1. amorphous SiO2 with 4.1 OH/nm², reaction [C2F3O2]* + MoCl5 → Cl* + [C2F3O2]MoCl4 at a full inhibitor layer of CF3COOH (bound by CF3COOH + OH* → C2O2F3* + H2O; 3.4 per nm²), 1.45 nm² supercell, gas pressure 10 Pa: transition-state theory on HSE06-D3(BJ)//r²SCAN+rVV10 (remark: not checked against measurements; one patch of a glass that a learned potential made; the slab has a lower form; with estimated vibrations) Arrhenius activation energy of the reaction from the adsorbed state (400 °C) 1.97 eV, log10 of the rate constant of the reaction from the adsorbed state in s⁻¹ (400 °C) -1.5, log10 of the reverse rate constant in s⁻¹ (400 °C) 3.0, log10 of the reaction probability per collision (400 °C) -15.3
2. one F atom replacing one O atom in a-InGaZnO4, fourfold O site in the pristine host with Ga at 1.83 Å and In at 2.11, 2.18 and 2.27 Å, EF = EC, ½F2 and ½O2 as references: HSE06 (remark: a learned potential made the glass; not checked against measurements; one site in one model) formation energy (charge +1) -0.62 eV
3. pristine Ru(0001), reaction Ru(dmbd)(CO)3 → Ru(dmbd)(CO)3* (between the inhibitors; Ru(dmbd)(CO)3 = tricarbonyl(2,3-dimethylbutadiene)ruthenium) at a full inhibitor layer of ethanol (bound by EtOH → C2H5O* + ½ H2; 5.7 per nm²), less one molecule per cell,, slab cell with a surface area of 1.57 nm²: optB88-vdW//r²SCAN+rVV10 (remark: not checked against measurements; the inhibitors move aside, over an unknown barrier; the top may be a constrained point on the way into the layer) transition-state energy (relative to the separated reactants) 1.23 eV, activation barrier (from the adsorbed state) 1.78 eV